Calculated properties

* GeTa2C2Sn (space group I-4m2, no. 119): DFT-LDA cell volume per atom 16.9 A^3/atom
* hafnium indium carbide (space group R3m, no. 160): PET-OMAD-S (machine-learned potential) cell volume per atom 17.3 A^3/atom
* NiPtAl2 (space group P4/mmm), +1.6% uniaxial strain along [001]: DFT (PBEsol) cell volume per atom 13.2 A^3/atom
* BaY3Pd (space group Pm-3m, no. 221): SCAN+rVV10 cell volume per atom 34.8 A^3/atom